| Formula | Space group | Case | Theory | Result |
|---|---|---|---|---|
| Ti3RuAl2 | P4/mmm | - | LDA | cell volume per atom 15.0 Å³ per atom |
| tetragonal LaVO4 | I41/amd | P = 3 GPa | r2SCAN | relative volume change -2.461 % |
| Ca2Ag5AuGa4 | Immm | - | HSE06 | heat of formation -0.29 eV atom⁻¹ |
| ceria (CeO2) | - | under uniaxial strain of -1.5% in the [001] direction | revTPSS | E_strain 3.031 meV/atom; uniaxial stress (tension positive) -4.576 GPa |
| LiCaCoH6 | F-43m | - | PBEsol | isotropic Poisson ratio (VRH) 0.243; longitudinal sound speed in the polycrystalline material 6.050 km s⁻¹; aggregate shear-wave velocity V_S 3.525 km s⁻¹; Debye temperature (elastic) 575.1 K |
| LuTaO4 | Cmc21 | - | SOGGA | computed VBM–CBM gap 3.50 eV |
| V2ZnN | P63/mmc | - | MACE-MPA-0 (machine-learned potential) | heat of formation -0.72 eV atom⁻¹ |
| Rh3Al | P4/mbm | on the lattice of Pd3Al | WC+SOC | density of states within about 0.4 eV of the Fermi energy 0.985 states/eV per atom |